DFT results

| Compound | Symmetry | Case | experiment | Theory | Result |
|---|---|---|---|---|---|
| tetragonal Ag2HgGeTe4 | No. 121 | - | - | r2SCAN+rVV10 | mean atomic volume 31.6 Å³/atom |
| rhombohedral Ba2SrWO6 | No. 148 | - | - | r2SCAN+U, scaled to measurement | Mn²⁺ luminescence energy from r2SCAN+U 1.97 eV |
| chalcopyrite CdSiAs2 | No. 122 | light: sun, lifetime: 1, gap: HSE06, bands: semilocal | - | AMSET (on r2SCAN's bands) | electron mobility μ_n in the solar cell 2407.5 cm²/(V s); hole mobility μ_p in the solar cell 357.8 cm²/(V s) |
| triclinic CaGeO3 | No. 2 | - | formation enthalpy -1285.3 kJ/mol, or -2.6642 eV/atom (triclinic, 298 K) | HSE | heat of formation -2.38 eV/atom |
| GeSi7 | P-43m | - | - | r2SCANh | calculated band gap 1.01 eV |
| Zn2SiO4-III | Pnma | - | Zn2SiO4 (willemite, R-3): band gap 5.4 eV | HSE | calculated band gap 4.66 eV |
| BiMoO4 | P-1 | - | - | G0W0@r2SCAN (with r2SCAN's spin-orbit coupling added) | calculated spin-orbit-corrected G0W0 minimum direct gap 2.44 eV; calculated difference between the direct and fundamental band gaps (G0W0+SOC) 0.11 eV |
| ZrO2 | Pca21 | W on Zr's site | - | r2SCAN, against HSE06's band edges | donor transition level below the conduction band minimum 2.09 eV; E_A − E_V 4.66 eV; deepest defect energy level (above the VBM or below the CBM, whichever is closer) 2.37 eV |